[r2SCAN] Y2O3 [R-3c], (0001) surface, 15.2 Å film: valence band maximum below the vacuum level = 3.63 eV